Computed values

Crystal	Symmetry	Method	Volume per atom [A^3/atom]
ordered HgS$_{0.25}$Se$_{0.5}$Te$_{0.25}$	P3m1, trigonal	PBEsol	29.5